Calculated properties

Ti6CoAg (space group I4/mmm) / PBEsol / bulk modulus K: 135 GPa
ordered Mo0.75W0.25Te2 (space group Imm2), (010) plane strained biaxially by +1.5% / r2SCAN+rVV10 / effective mass of electrons: 0.73 m_0
LiSr2AgP2 (space group P-6m2) / LC-ωPBE / mean atomic volume: 22 Å³/atom
RbCuCaS2 (space group Cmme) / TM (remark: doubtful) / mh* (harmonic average over directions): 1.872 m_0
HfReS2Se2 (space group P-3m1) / rVV10 / theoretical band gap: 0.0 eV
Sc4Pd5In (space group P4/mmm) / PBEsol / elastic stiffness c33: 164.4 GPa / elastic stiffness c44: 48.11 GPa / Poisson's ratio νH in the Hill approximation: 0.352 / isotropic aggregate VP: 4.787 km s⁻¹ / vt (polycrystal): 2.284 km s⁻¹ / Debye characteristic temperature from elastic data: 295.3 K
LiAlSiGeO6 (space group P2), (010)-plane biaxial strain: +1%, cell clamped out of plane / PBE0 / theoretical smallest valence-to-conduction band gap at the same k-point: 7.095 eV
HfNbGaC (space group P-6m2) / HSEsol / theoretical band gap: 0.0 eV